(10$\bar{1}$0)-oriented β-Si$_{3}$N$_{4}$ with surface concentrations of 4.5 × 10¹⁴ NH$_{2}$/cm² and 4.5 × 10¹⁴ NH/cm², B atom (bonded to 3 Cl, and to N of the surface) of intact adsorbed BCl3, coverage 0.76 per nm² by r²SCAN ΔSCF on r²SCAN+rVV10 geometries (remark: not checked against measurements) => core-level B 1s binding-energy shift (relative to B bonded to 3 Cl in gaseous BCl3) -2.89 eV, initial-state part of the B 1s shift (relative to B bonded to 3 Cl in gaseous BCl3) -1.57 eV, final-state (screening) part of the B 1s shift (relative to B bonded to 3 Cl in gaseous BCl3) -1.32 eV